First-principles data

formula	symmetry	system	theory	remark	result
PtNiCu2Al6	No. 8	-	DFT-PBEsol	-	ΘD (elastic) 488.4 K
NaMnBi	No. 129	Sn dopant on a Bi site, site fraction 1/8	MS-B86bl	doubtful	net μ_spin per cell 0.078 Bohr magnetons; highest spin magnetic moment among all atomic sites 3.988 Bohr magnetons
TiSi2 (titanium disilicide)	No. 153	Ir dopant on a Ti site, site fraction 1/9	DFT-r2SCAN	-	ΔE_sub 0.38 eV
RuCoNi	I4mm	-	DFT-PBEsol	-	elastic modulus C12 135.2 GPa; elastic modulus C13 199.8 GPa; elastic modulus C33 340.4 GPa; elastic modulus C44 188.9 GPa; highest spin magnetic moment among all atomic sites 0.839 Bohr magnetons; Hill-averaged Poisson ratio 0.270
CaLa2Bi9	P4/mmm	neutral Bi vacancy (site 1 of 4), 24-atom cell	DFT-PBEsol	-	average DOS within approximately ±0.4 eV of the Fermi level 0.577 states/eV per atom
CdZn4Se2Te3	Cm	-	DFT-PBEsol	-	E_form -0.48 eV/atom
ordered SnS0.2Se0.8	No. 139	(100)-oriented surface, 8.4 Å slab	DFT-r2SCAN	-	electron affinity (EA) 3.77 eV
SrCa2Pt9	No. 12	-	BEEF-vdW	-	average DOS within approximately ±0.4 eV of the Fermi level 0.578 states/eV per atom